Computed values

| Compound | Symmetry | Case | Functional | Remark | Result |
|---|---|---|---|---|---|
| Si | Fd-3m | recoiling Si atom, bonded to 4 Si, 144-atom cell at 0 K, kicked along [1 0.31 -0.38], 56° from pointing at a bonded neighbour, on a line that passes 0.2 Å from the Si atom 4.5 Å ahead, one trajectory after a recoil of 17.2 eV | HSE06 on r²SCAN geometries | not checked against measurements | potential energy over the perfect crystal's (at the trajectory's highest frame) 15.61 eV |
| silicon nitride | - | N primary knock-on atom (PKA), β phase of Si₃N₄, site on a 3-fold axis coordinated by 3 Si, 182 atoms, T = 0 K, one 17.2 eV recoil event directed about 3° from [0001] and at 87° to a bond vector from the site, aimed 0.1 Å wide of the N atom 2.9 Å ahead | r²SCAN molecular dynamics | - | potential energy over the perfect crystal's (at 2.94 fs) 1.12 eV; potential energy over the perfect crystal's (at 3.7 fs) 1.79 eV; potential energy over the perfect crystal's (at 5.27 fs) 3.58 eV; potential energy over the perfect crystal's (at 7.85 fs) 6.88 eV; potential energy over the perfect crystal's (at 11.98 fs) 9.80 eV; potential energy over the perfect crystal's (at 17.49 fs) 12.73 eV |